1. rutile titanium dioxide, Mg substitutional on Ti, total magnetic moment 0 μB for q = 0 and 1 μB for q = -1, metastable configuration at q = -1: HISS (remark: the same atoms are lower as another defect; one charge is never the lowest (negative U); depends on the cell's size) mass-weighted displacement ΔQ between the charge states (0/-1) 1.44 amu^½ Å, largest displacement of an atom between the charge states (0/-1) 0.13 Å
2. monoclinic zirconia, Ni substitutional on Zr, total magnetic moment 2 μB for q = +2 and 1 μB for q = +1, metastable configuration at q = +2: HSE06 (remark: the same atoms are lower as another defect) mass-weighted displacement ΔQ between the charge states (+2/+1) 2.56 amu^½ Å, largest displacement of an atom between the charge states (+2/+1) 0.16 Å
3. magnesium oxide (MgO), Co substitutional on Mg, N↑ − N↓ equivalent to 1 μB at q = +2 and 0 μB at q = +1: r2SCAN (remark: the spin is unsure; a lower electronic state was found) mass-weighted displacement ΔQ between the charge states (+2/+1) 0.90 amu^½ Å, largest displacement of an atom between the charge states (+2/+1) 0.06 Å
4. aluminum nitride (AlN), Re substitutional on Al, N↑ − N↓ equivalent to 1 μB at q = +3 and 2 μB at q = +2: HISS mass-weighted displacement ΔQ between the charge states (+3/+2) 1.31 amu^½ Å, largest displacement of an atom between the charge states (+3/+2) 0.08 Å
5. gallium nitride (GaN), defect pair of a Mn substitutional on Ga and a Sn substitutional on Ga, N↑ − N↓ equivalent to 3 μB at q = +2 and 4 μB at q = +1: HISS (remark: the pair isn't bound at some charges) mass-weighted displacement ΔQ between the charge states (+2/+1) 1.42 amu^½ Å, largest displacement of an atom between the charge states (+2/+1) 0.14 Å
6. cadmium telluride (CdTe), Sb substitutional on Cd, N↑ − N↓ equivalent to 0 μB at q = +1 and 1 μB at q = 0: r2SCAN mass-weighted displacement ΔQ between the charge states (+1/0) 11.52 amu^½ Å, largest displacement of an atom between the charge states (+1/0) 0.84 Å
7. monoclinic hafnium oxide, defect pair of a W substitutional on Hf and a H interstitial defect, N↑ − N↓ equivalent to 0 μB at q = +3 and 1 μB at q = +2: HSE06 (remark: the pair isn't bound at some charges) mass-weighted displacement ΔQ between the charge states (+3/+2) 1.57 amu^½ Å, largest displacement of an atom between the charge states (+3/+2) 0.12 Å
8. germanium (Ge), defect pair of N on a lattice site and an O interstitial defect, N↑ − N↓ equivalent to 0 μB at q = +1 and 1 μB at q = 0: HISS mass-weighted displacement ΔQ between the charge states (+1/0) 6.63 amu^½ Å, largest displacement of an atom between the charge states (+1/0) 0.61 Å
9. interstitial In near the interface of amorphous Al2O3 on amorphous InGaZn4O7, 0.7 Å into the amorphous InGaZn4O7 from interface 2, bonded to 5 O at charge +3, bonded to 5 O at charge +1: HSE06 (remark: one site in one model; one charge is only metastable; the glass itself may hold the carrier; includes a wider rearrangement of the stack; the defect moves or rebonds away from this site; not converged with the cell's size; this method missed its lab check; includes rebonding) mass-weighted displacement ΔQ between the charge states (+3/+1) 10.0 amu^½ Å
10. HfZrO4 [Pc], Rh on Hf's site, net spin 0 μB at charge -3 and 1 μB at charge -4, in a metastable form at charge -3: HSE06 (remark: it has rearranged away from the named sites; one charge is never the lowest (negative U)) mass-weighted displacement ΔQ between the charge states (-3/-4) 4.27 amu^½ Å, largest displacement of an atom between the charge states (-3/-4) 0.53 Å
11. cubic diamond (carbon), Pt on a lattice site, total magnetic moment 0 μB for q = 0 and 1 μB for q = -1, metastable configuration at q = -1: DD-r2SCAN (remark: the spin is unsure) mass-weighted displacement ΔQ between the charge states (0/-1) 0.92 amu^½ Å, largest displacement of an atom between the charge states (0/-1) 0.08 Å
12. C on Si's site near the interface of SiO2 on the polar faces of 4H-SiC, 2.3 Å into the amorphous SiO2 from interface 2, the C face, (000-1), of 4H-SiC against SiO2, at a site bonded to 4 O: HSE06 (remark: one site in one model; includes a wider rearrangement of the stack; involves a charge that breaks a bond of the interface's own; not converged with the cell's size; this method missed its lab check; includes rebonding) mass-weighted displacement ΔQ between the charge states (0/-2) 21.6 amu^½ Å
13. bixbyite indium oxide, N interstitial defect, total magnetic moment 1 μB for q = +4 and 0 μB for q = +3, metastable configuration at q = +3: DD-r2SCAN (remark: the same atoms are lower as another defect) mass-weighted displacement ΔQ between the charge states (+4/+3) 3.23 amu^½ Å, largest displacement of an atom between the charge states (+4/+3) 0.27 Å
14. 4H-silicon carbide, defect pair of a B substitutional on C and a missing Si atom, C_h–Si_k site pair, total magnetization 1 μ_B (q = -2) and 0 μ_B (q = -3): r2SCAN (remark: the same atoms are lower as another defect) mass-weighted displacement ΔQ between the charge states (-2/-3) 0.63 amu^½ Å, largest displacement of an atom between the charge states (-2/-3) 0.06 Å
15. zircon-type hafnium silicate, Ge substitutional on Hf, N↑ − N↓ equivalent to 0 μB at q = 0 and 1 μB at q = -1: DD-r2SCAN (remark: one charge is never the lowest (negative U)) mass-weighted displacement ΔQ between the charge states (0/-1) 3.51 amu^½ Å, largest displacement of an atom between the charge states (0/-1) 0.29 Å
16. β-Si3N4 [P63/m], O on N's site next to a vacancy of N, on the N site with 3 Si neighbours at a mean 1.73 Å and the N site with 3 Si neighbours at a mean 1.74 Å, net spin 0 μB at charge +2 and 1 μB at charge +1, in a metastable form at charge +2: HISS (remark: one charge is never the lowest (negative U); the pair isn't bound at some charges) mass-weighted displacement ΔQ between the charge states (+2/+1) 3.67 amu^½ Å, largest displacement of an atom between the charge states (+2/+1) 0.49 Å